Calculated properties

GGA-PBEsol run on Pd₅Ni₄(001) surface in Immm, 10.8 Å thick finished: WF = 5.04 eV